First-principles data

According to hybrid DFT (HSE06), V_Ga near the HfO₂/(110)-oriented GaAs interface (3.3 Å into the GaAs from interface 2, the lower (110) face of GaAs against HfO2, at a site bonded to 4 As) (remark: one site in one model; a metastable level; the defect moves or rebonds away from this site; this method missed its lab check) has a +1/0 CTL relative to the GaAs VBM of 0.84 eV, an E_c − E(+1/0), GaAs of 0.41 eV, a thermodynamic charge-state transition energy (+1/0) measured from the valence band top of amorphous HfO₂ of 3.98 eV and a thermodynamic transition level (+1/0), energy below the conduction band minimum of amorphous HfO₂ of 1.57 eV.
At the DFT (r2SCAN) level, an As vacancy near the interface of pseudomorphic In₀.₅Ga₀.₅P on GaAs(001) (4.9 Å into the GaAs from interface 1, at a site bonded to 4 Ga) (remark: one site in one model; the same calculation in HSE06 missed its lab check) shows a +1/-1 CTL relative to the GaAs VBM of 0.46 eV.
According to HISS, a vacant Ga site near the interface of Al₂O₃ on a GaAs(001) substrate with Ga termination (0.8 Å into the GaAs from interface 1, the upper cation-terminated (001) face of GaAs against Al2O3, at a site bonded to 2 As + 2 O) (remark: one site in one model; a metastable level in HSE06; the same calculation in HSE06 missed its lab check) has a 0/-1 CTL relative to the GaAs VBM of 0.14 eV.